First-principles data

Na2CuAlAs2 (sodium copper aluminum arsenide) (#26) | HSE | computed band gap 0.93 eV
BiBO3 (#14) | HSE | computed band gap 4.29 eV
NbCaO2N (#100) | r²SCAN+rVV10 | energy of formation -2.57 eV per atom
intermetallic ThBi2 (#129) | GGA-PBEsol | resistivity at 300 K 17.1 μΩ cm
MgTi4InC2 (magnesium titanium indium carbide) (#187) | r²SCAN | net moment 0.00 μB per atom
Zn2TeSe (#160) | r²SCAN, of the electrons alone, at long wavelengths | birefringence 0.004 | refractive index 2.687
ZnCo2O4 (Fd-3m) | r²SCAN+U | net moment 0.00 μB per atom
Ca2TiO4 (calcium titanium oxide) (#61) | r²SCAN | static permittivity 59.7
WZr2O6F2 (#35) | r²SCAN+rVV10 | lowest optical vibration 85 cm⁻¹ | highest vibration at Γ, with the longitudinal shift 973 cm⁻¹
SnTaS2 (tin tantalum sulfide) (#194) | r²SCAN+rVV10 | width of the hyperbolic range of photon energy 0.67 eV | chroma C* 11 | lightness L* 70 | redness a* 7 | yellowness b* 8 | least plasma energy over polarisations 2.35 eV
SiI3 (R-3) | the Bethe-Salpeter equation (on r²SCAN's bands) | binding energy of the lowest singlet exciton by the Bethe-Salpeter equation 1.111 eV | height of the first bright exciton above the lowest singlet 226 meV | total oscillator strength of the first bright exciton 0.33 per nm³ | height of the lowest singlet exciton above the lowest triplet 336.9 meV
LiScCu2P2 (lithium scandium copper phosphide) (#164) | r²SCAN | energy of formation -0.82 eV per atom
BiO(HCO2) (#11) | r²SCAN | electronic permittivity 4.06 | lowest optical vibration at Γ -100 cm⁻¹ | highest vibration at Γ, with the longitudinal shift 3083 cm⁻¹
orthorhombic ZnCu2SiS4, temperature: 300, bands: hse06, carriers: holes, doping: 19 | AMSET (r²SCAN's bands fitted to HSE06's, with spin-orbit coupling) | mobility of holes at 300 K by AMSET 36 cm²/(V s) | mobility of holes at 300 K by AMSET along the second-best axis 20 cm²/(V s) | share of polar phonons in the pure crystal's scattering of holes at 300 K 97 % | rate at which polar phonons scatter holes in the pure crystal at 300 K 46.5 per ps | mobility with 10¹⁹ holes per cm³ at 300 K by AMSET 25 cm²/(V s) | conductivity with 10¹⁹ holes per cm³ at 300 K by AMSET 40 S/cm
intermetallic RbSrBi (#194) | r²SCAN+rVV10 | density 5.56 g/cm³ | energy above competing phases 28 meV/atom | cohesive energy 2.63 eV/atom
PaSi (Cmcm) | r²SCAN | net moment 0.00 μB per atom